{"compound": "tetragonal CaPt2Au4", "space_group": "I4/mmm", "system": "-2.4% uniaxial deformation along [110]", "method": "HISS", "density of states within about 0.2 eV of the Fermi level [states/eV per atom]": 0.262}
{"compound": "orthorhombic C6H13ClN2", "space_group": "Cmc2_1", "system": "P = 2 GPa", "method": "TASK", "remark": "doubtful", "hole mass (harmonic mean over directions) [m_e]": 6.181}
{"compound": "tetragonal Ir5CuAl4", "space_group": "P4/mmm", "system": "under biaxial strain of -1.5% in the (001) plane", "method": "DFT-r2SCAN", "lattice constant a [Å]": 2.942, "lattice constant c [Å]": 15.14, "density [g/cm³]": 14.35, "mean distance to the nearest neighbour [Å]": 2.543, "shortest distance from Cu to its first shell of neighbours [Å]": 2.599, "longest distance from Cu to its first shell of neighbours [Å]": 2.965}
{"compound": "cubic Cr4SnS8", "space_group": "F-43m", "system": "parallel spins", "method": "HSEsol", "magnetic moment [μB/atom]": 0.90}
{"compound": "orthorhombic La4PSbAs2", "space_group": "Cmmm", "system": "under biaxial strain of -0.75% in the (001) plane", "method": "DFT-HSE06", "density of states within about 0.2 eV of the Fermi level [states/eV per atom]": 0.043}
{"compound": "monoclinic Sc4Mn2Fe2Si3Ge", "space_group": "Pm", "system": "under biaxial strain of +3% in the (010) plane", "method": "HSE12", "calculated band gap [eV]": 0.00}
{"compound": "hexagonal Y3PdIn5", "space_group": "P-62m", "system": "-1.5% uniaxial deformation along [1-100]", "method": "DFT-r2SCAN", "mean transverse strain [%]": 0.428}
{"compound": "cubic NbPtCu4", "space_group": "F-43m", "system": "under biaxial strain of +3.6% in the (001) plane", "method": "DFT (LDA)", "calculated band gap [eV]": 0.00}